Calculated properties

Task: estimate the PET-MAD result for the Ca1 P1 Rh2 Zn1 (001) surface (space group P4/nmm).
Answer: MLIP molecular adsorption energy of N2 (MLIP-relaxed structures) -0.54 eV